Calculated properties

According to DFT (r2SCAN), Li2ZrS3 (space group #12) has an E_form of -1.73 eV/atom.
At the the RPA on the bulk modulus (on r2SCAN's orbitals) level, WAl4 (space group #8) shows a RPA bulk modulus of 115 GPa.
At the DFT (r2SCAN) level, Ca2Cu2Si (space group #71) shows a ρ of 4.00 g/cc, an energy above the lowest-energy combination of other phases of 18 meV atom⁻¹, a cohesive energy of the solid of 3.66 eV/atom and a DOS at the Fermi level of 0.36 per eV per atom.
According to AFQMC on cohesion (against r2SCAN), thortveitite-type magnesium pyroarsenate has a cohesive energy correction ΔE_coh from AFQMC of 0.02 eV/atom.
According to DFT (r2SCAN), the Ba4In6O13 (100) surface (space group #45) has an ionization potential (IP) of 5.51 eV.
According to diffusion Monte Carlo on cohesion (with LDA's fixed nodes), CaBe2P2 (space group #164) has a DMC atomization energy per atom of 3.88 eV/atom.
At the DFT (r2SCAN) level, NiCoS4 (space group #14) shows a volume per atom of 14.7 Å³/atom.
At the DFT (r2SCAN) level, Li2SO4·H2O (space group #4) shows a magnetic moment per atom of 0.00 Bohr magnetons per atom.